We ran Boltzmann equation in PET-OMat, on a structure that the potential relaxed and DFT didn't on Mg4NiO5 in I4/mmm (temperature: 300, grain: 20) and found that its mean phonon thermal conductivity κ_ph at 300 K and 20 nm grain size from the Boltzmann transport equation with a machine-learned interatomic potential is 8.94 W/mK.